Simulation summary

Crystal, Symmetry, System, Theory, Result
Cu, "Fm-3m, No. 225", "ordered alloy with Be substituting for 1 of 16 Cu atoms, neutral Cu15Be cell with Im-3m symmetry, [110] tension, lateral contraction and shears free to relax", r²SCAN, "σ_true (tension, ε = 1%) 1.36 GPa; σ_true (tension, ε = 2.5%) 2.99 GPa; σ_true (tension, ε = 5%) 4.53 GPa; σ_true (tension, ε = 6.2%) 4.72 GPa; σ_true (tension, ε = 7.5%) 4.67 GPa; σ_true (tension, ε = 10%) 3.11 GPa"
Ru, "P6_3/mmc, No. 194", "ordered alloy with Rh substituting for 1 of 16 Ru atoms, neutral Ru15Rh supercell, space group P-6m2, uniaxial tension along [0001], all other stress components relaxed", GGA-PBEsol, "σ_true (tension, ε = 11.2%) 43.6 GPa; σ_true (tension, ε = 12.5%) 42.9 GPa; σ_true (tension, ε = 15%) 42.2 GPa"